First-principles data

the trigonal Hf₆CO(2-1-12) surface (P-31c, #163) was studied in r2SCAN, where its electron work function equals 4.0 eV.
Within RPBE, the (0001) surface of hexagonal Mn5Si3 (P63/mcm) is found to have an OH adsorption energy (RPBE) of -0.58 eV, an OOH adsorption energy (RPBE) of 2.61 eV and an E_ads(OH) − E_ads(OOH) (RPBE) of -3.188 eV.